Simulation summary

We ran harmonic transition-state theory on RPBE//rev-vdW-DF2 on the surface reaction HCOOH* → COOH* + H* over Mo(321) in the presence of 1.8 adsorbed acac groups per nm² (1.67 nm² cell, acac: acetylacetonate) (remark: the layer has a lower arrangement that the search missed) and found that its log10(k_f/s⁻¹) at 200 °C is 9.6, its log10(k_f/s⁻¹) at 300 °C is 10.2, its log10(k_f/s⁻¹) at 400 °C is 10.6 and its log10(k_rev/s⁻¹) at 300 °C, per site at unit coverages is 7.2.

We ran DD-r2SCAN on Al_Si-Ge_Si in 4H-carborundum (on the hexagonal site of Si and the hexagonal site of Si, net spin 1 μB at charge 0 and 0 μB at charge -1) (remark: the pair isn't bound at some charges) and found that its mass-weighted atomic displacement between the relaxed 0 and -1 charge states is 0.48 amu^½ Å and its ΔR_max between charge states 0 and -1 is 0.03 angstrom.

When monoclinic (P21/c) Hf0.5Zr0.5O2 with Y on 6.25% of the cation sites and P on 6.25% of the cation sites (stress-free, one quasi-random Hf14Zr14Y2P2O64 cell) is calculated with HSE06 (remark: not checked against measurements), the shortest pseudocubic lattice parameter is 5.167 angstrom, the second-longest pseudocubic lattice parameter is 5.192 angstrom and the longest edge of the pseudocubic cell is 5.381 angstrom.

When Cd_C in orthorhombic Si2CN4 (silicon carbodiimide nitride) (space group Aea2) is calculated with HSE06 (remark: the host's gap may be too narrow), the (0/-2) level relative to the valence band maximum is 3.47 eV and the (0/-2) level's depth below the conduction band minimum is 2.32 eV.

When interstitial hydrogen in amorphous indium gallium magnesium oxide (In:Ga:Mg = 1:1:1) (charge -1, as a hydroxyl whose O is bonded to Ga at 2.01 Å, In at 2.18 Å, with the next O 2.44 Å from H) is calculated with r2SCAN (remark: a learned potential made the glass; this method's wavenumbers just missed their lab check), the harmonic O-H stretching frequency is 3819 cm^-1, the interatomic distance of the O–H bond is 0.961 angstrom and the net charge on H by Bader partitioning is 0.55 e.

We ran r2SCAN+rVV10 on 6-atom rhenium cluster on the (111) surface of copper (lowest flat-lying form) and found that its min. d(Re–Re), intracluster is 2.28 angstrom, its shortest bond length to surface Cu is 2.51 angstrom, its Σq_Bader over the cluster atoms is 0.24 e, its net Hirshfeld spin moment of the cluster is 3.7 Bohr magnetons and its cluster–substrate binding energy excluding the relaxation of the detached cluster (positive = bound) is 13.86 eV.

We ran ωB97X-D3(BJ) on the gas-phase abstraction reaction of Br atoms with SiH2I2 to give SiHI2 and HBr and found that its S(TS) − S(separated reactants) at 298 K and 1 bar on the doublet spin surface is -102.1 J/(mol K) and its vibrational zero-point component of Δ‡H on the doublet PES referenced to the separated reactants is -14.2 kJ mol⁻¹.

When Se on N's site in wurtzite AlN (space group P63mc) (charge 0, spin 1/2, about Cs symmetry, nucleus: N with 4 Al at 1.85 to 1.90 Å, 3.25 Å from the atom with the most spin) is calculated with r2SCAN on HSE06 geometries (remark: in a test radical the isotropic part was over 25% off the all-electron value), the ¹⁴N Fermi contact hyperfine constant is 33.9 MHz and the ¹⁴N anisotropic hyperfine constant b (A∥ = a + 2b) is 2.18 MHz.

When the bound I–vacancy pair, with the vacancy on the Al site, in cubic PtAl2 (platinum dialuminide) (space group Fm-3m) (I next to 4 Pt and 6 Al) is calculated with r2SCAN, the ħω_min of the three I normal modes (frozen host) is 17 meV, the ħω_2 of I in the frozen host (ω_1 ≤ ω_2 ≤ ω_3) is 17 meV and the energy of the highest of the three local vibrational modes of I in a frozen host lattice is 17 meV.

When Cu_Ti in rutile (titanium(IV) oxide) (net spin 1 μB at charge -2 and 0 μB at charge -3) is calculated with DD-r2SCAN + one-dimensional multiphonon theory with HSE06 coupling (remark: a lower electronic state was found; depends on the cell's size; other routes probably dominate; such values missed their lab check badly, and real capture can be far faster), the σ_n (direct multiphonon, 300 K, q = -2) is 3.8e-17 cm².

We ran HSE06-D3(BJ)//r2SCAN+rVV10 with a ωB97M-V cluster correction on the etch step (*Ge)(*GeH)2Ge(OCH3) + HCl(g) → (*Ge)(*GeH)GeCl(OCH3) + *GeH2 (HCl breaking the Ge-Ge chain bond) on Ge(110), with one H on each top Ge atom (1.36 nm² cell) (remark: r2SCAN+rVV10 missed its lab check on barriers) and found that its forward barrier from the adsorbed state is 2.05 eV, its transition-state energy relative to the separated reactants is 1.76 eV and its ΔE‡_rev is 1.26 eV.

We ran r2SCAN on brittle cleavage parallel to the (100) crystallographic plane of cubic CuZn (space group Pm-3m) (remark: this method missed its lab check; leaves out plastic flow and lattice trapping) and found that its minimum Griffith mode-I fracture toughness over crack-front directions is 0.53 MPa m^0.5 and its mode I critical stress intensity factor from the Griffith criterion, maximized over crack-front directions is 0.68 MPa m^0.5.

We ran HISS on O vacancy in the vicinity of the a-InGa3Zn2O8/a-HfO2 interface (1.4 Å into the amorphous InGa3Zn2O8 from interface 1) (remark: one site in one model; one charge is only metastable; the glass itself may hold the carrier; includes a wider rearrangement of the stack; a lower structure may be missing; the same calculation in HSE06 missed its lab check) and found that its Fermi level above the amorphous InGa3Zn2O8 VBM at which charge states +2 and 0 have equal formation energy is 4.57 eV.

When the O_i-S_i defect pair in tetragonal CuAl2 (copper dialuminide) (space group I4/mcm) (θ phase structure, 96-site supercell) is calculated with r2SCAN (remark: not checked against measurements; the lone S has another site of nearly the same energy; may not be converged with the k-mesh), the binding energy of the lowest-energy configuration found (positive = attractive) is 0.013 eV.

When the recoil ejection of InF from the surface of rearranged form of amorphous InGaZnO4 with OH, then modified (OH replaced by F: 3.4 per nm²) (kick along the outward normal to the group InF as a whole, which has 4 In-O and 1 In-F bonds to the surface and whose In lies 1.99 Å below the highest atom, 1.16 nm² cell at 0 K, one trajectory after a recoil of 8.959 eV, the departing fragment being the kicked atoms with any ligands that hung on them, less any that have broken away) is calculated with r2SCAN molecular dynamics (remark: may be off, as the trajectory didn't conserve energy well; a learned potential made the glass), the magnetization inside the outgoing fragment's atomic spheres at 14.8 fs is 0.00 Bohr magnetons, the magnetization inside the outgoing fragment's atomic spheres at 31.3 fs is 0.00 Bohr magnetons, the magnetization inside the outgoing fragment's atomic spheres at 47.8 fs is 0.00 Bohr magnetons, the magnetization inside the outgoing fragment's atomic spheres at 70.3 fs is 0.00 Bohr magnetons, the magnetization inside the outgoing fragment's atomic spheres at 95.8 fs is 0.00 Bohr magnetons and the magnetization inside the outgoing fragment's atomic spheres at 133.3 fs is 0.00 Bohr magnetons.

When the band of the Si-H stretch of SiH bonded to C and two Cl (one mode per cell) at the reacting site after the step SiH2Cl2(g) → SiHCl2* + H* (at the two atoms of one dimer (bare Si and bare C)) on (2×1) reconstruction of clean Si(001) (2.4 nm² cell) is calculated with r2SCAN+rVV10 (remark: not checked against measurements; the product may have lower forms), the out-of-plane IR intensity per cell is 0.7 km/mol.

We ran r2SCAN on the (101)[010] symmetric tilt grain boundary in C11b MoSi2 (pulled along its normal at 0 K with the lateral lattice held, 30-site bicrystal 3.2 Å across at its narrowest with boundaries 15 Å apart, 450 eV cutoff) and found that its mean in-plane stress at the peak normal stress, tension positive is 10.5 GPa and its boundary-plane shear stress at maximum normal stress is 0.0 GPa.

We ran binary-encounter-Bethe (BEB) theory on Hartree-Fock orbitals with an ωB97M-V threshold on gaseous AsCl2(SMe) (name: dichloro(methanethiolato)arsine) (remark: this method missed its lab check) and found that its maximum total electron-impact ionization cross section is 15.9 Å².

When the etch step (*Ge)(*Si)(*SiH)Ge(OH) + H2O(g) → (*Si)(*SiH)Ge(OH)2 + *GeH (H2O breaking the Ge-Ge back bond) on Si0.5Ge0.5(100)-(2×1), with one H on each dimer atom (at the Ge that starts bonded to O at 1.81, Si at 2.40, Si at 2.47 and Ge at 2.45 Å, whose 2.45 Å bond breaks, 1.22 nm² cell) is calculated with transition-state theory on HSE06-D3(BJ)//r2SCAN+rVV10 (remark: r2SCAN+rVV10 missed its lab check on barriers; one random arrangement of the alloy), the base-10 logarithm of the reaction rate in s⁻¹ per unoccupied site, starting from the gaseous reactant at 1 Torr and 25 °C is -21.6, the base-10 logarithm of the reaction rate in s⁻¹ per unoccupied site, starting from the gaseous reactant at 1 Torr and 250 °C is -11.7, the base-10 logarithm of the reaction rate in s⁻¹ per unoccupied site, starting from the gaseous reactant at 1 Torr and 600 °C is -6.2, the log10 of the forward rate constant (s⁻¹) at 25 °C, starting from the adsorbed reactant is -18.8, the log10 of the forward rate constant (s⁻¹) at 250 °C, starting from the adsorbed reactant is -6.1 and the log10 of the forward rate constant (s⁻¹) at 600 °C, starting from the adsorbed reactant is 0.7.

When aqueous-phase Zn–O bond scission by HF in the Zn(OH)(H2O)2–OZn(OH)(H2O)2 cluster model of In-, Ga-, Zn- or Sn-based oxides (IGZO, ITO, etc.) (3 further explicit waters, etchant at 1 mol/L, a path on which the metal first binds the new group) is calculated with PBE0-D3(BJ)/SMD//B3LYP-D4 (remark: this method missed its lab check; includes the metal's uptake of water; the metal may hold too few waters; forms with a further bridge, which can be much lower, were left out), the Gibbs free energy of association of the separated reactants into the reactant complex at 25 °C is -23.8 kJ mol⁻¹ and the activation free energy from the separated reactants to the first transition state (Zn–F bond formation) at 25 °C is -16.6 kJ mol⁻¹.

When Na-substituted polar orthorhombic ZrO2 with Na on 6.25% of cation sites and 4.69% of the O sites vacant to compensate it (stress-free, one quasi-random Zr30Na2O61 cell) is calculated with r2SCAN+rVV10 (remark: not checked against measurements), the computed bandgap (counting any defect levels) is 4.0 eV.

When a Zn atom (neighbours O at 1.95, 1.96 and 2.03 Å; H at 1.60 Å; nearest metal Zn at 2.69 Å; 1.6 Å from the defect) at interstitial H (charge -1; as H on metal; nearest metals Zn at 1.6 Å, In at 1.8 Å, Zn at 2.4 Å, Zn at 2.9 Å and Zn at 3.1 Å) in amorphous In-Zn oxide (In:Zn = 1:2) is calculated with r2SCAN ΔSCF (remark: not checked against measurements; a learned potential made the glass; usually not the lowest form at this charge; without the cell's charged background, about 0.2 eV higher per unit of positive charge), the E_B(Zn 2p) − ⟨E_B(Zn 2p, defect-free film)⟩ is 0.10 eV.

We ran RPBE//rev-vdW-DF2 on SiH2Cl2* on Si-terminated C54-TiSi2(111) with 4.4 preadsorbed CH3CH(CH3)O* per nm² (1.36 nm² cell) (remark: the same calculation in rev-vdW-DF2 missed its lab check on clean surfaces; the surface itself rearranges; the layer rearranges into a lower form than its reference; an adsorbed state may be short-lived; the search may have missed a lower arrangement of the layer; it binds differently on the clean surface) and found that its ΔE_ads relative to the clean surface (positive = weaker adsorption) is -0.20 eV.

When an O atom (bonded to 3 In; 2.65 Å from the defect) at an O vacancy holding one H (charge +1; as H on metal; the missing O was bonded to 3 In; nearest metals In at 1.9 Å, In at 2.0 Å, In at 2.1 Å, Zn at 3.5 Å and In at 3.5 Å) in a-InZnO (In:Zn = 5:1) is calculated with r2SCAN (remark: not checked against measurements; a learned potential made the glass; without the cell's charged background, about 0.2 eV higher per unit of positive charge; with the core hole its sign may differ), the initial-state chemical shift of the O 1s binding energy from its mean in the defect-free film is -0.47 eV and the O 1s binding energy shift in the initial-state approximation, relative to the same atom without the defect is -0.04 eV.

We ran RPBE on a single Rh adatom on Rh(111) with Si in a quarter of its top layer (remark: not checked against measurements; may be too low, as the atom has already sunk at this saddle; the added element's arrangement is assumed) and found that its activation barrier for atomic exchange between the adatom and the surface layer is 0.741 eV.

When interstitial He in RhSi (space group Pnma) (most stable site, He next to 4 Si and 5 Rh, He taken from He gas) is calculated with r2SCAN+rVV10 on rescaled r2SCAN geometries (remark: not checked against measurements), the solution energy without ZPE correction is 3.78 eV and the dissolution energy with r2SCAN zero-point correction is 3.91 eV.

When N(ads) on CoSi2(111) (Si termination, SiCl precoverage 5.4 nm⁻²) (1.12 nm² cell) is calculated with optB88-vdW//rev-vdW-DF2 (remark: the same calculation in rev-vdW-DF2 missed its lab check on clean surfaces; the surface itself rearranges), the ΔE_ads relative to the clean surface (positive = weaker adsorption) is 0.31 eV.

When monolayer ZrSSe on monolayer SnS2, Se-Zr-S from the bottom, in AbC CbA stacking (sites lettered from the bottom, anions in capitals, strained to a common lattice) is calculated with optB86b-vdW (remark: not checked against measurements), the potential step ΔV (upper minus lower vacuum) is -61.9 mV.

When PH3 adsorbed on GaN(0001), with H on three in four of the top Ga atoms (coverage 0.95 per nm², intact) is calculated with ωB97M-V//r2SCAN+rVV10 (remark: not checked against measurements; the slab has an unscreened polarization field), the ΔE_ads (negative means binding) is -1.33 eV.

When Mg_Ga in monoclinic gallium sesquioxide (charge -1, at a 6-fold site of Ga, Cs symmetry, atom: the defect's Mg, with 6 O as neighbours) is calculated with RPBE at r2SCAN's lattice, the Einstein frequency along the stiffest axis (all other atoms fixed) is 401 cm^-1.

When wurtzite-type Al0.75Sc0.25N containing Hf at 6.25% of cation sites and charge-balancing cation vacancies at 2.08% of cation sites ((0001) film at 0% biaxial strain, one quasi-random Al32Sc12Hf3N48 cell, uniform polarization reversal through the layered hexagonal structure) is calculated with r2SCAN (remark: the same calculation in r2SCAN+rVV10 missed its lab check; real films switch at far lower fields), the E_c,int from the path's maximum slope, forward direction is 20.9 MV/cm and the ideal coercive field from the steepest point of the switching energy profile, backward is 20.3 MV/cm.

We ran r2SCAN+rVV10 on rev-vdW-DF2 geometries on an ordered monolayer of the silanetriol C4H12O3Si (O-H* + R-Si(OH)3 → O-Si(OH)2R* + H2O, R = butyl) on hydroxylated monoclinic HfO2(-111), with 2.3 terminal OH and 2.3 bridging OH per nm² (2.29 molecules per nm², 1 per cell) (remark: this kind of calculation missed its lab check; such changes were mostly too negative; the silanes aren't cross-linked; protons moved, so the layer isn't quite the equation's product; includes a rearrangement of the surface) and found that its coating-induced vacuum level shift without band bending is -1.28 eV.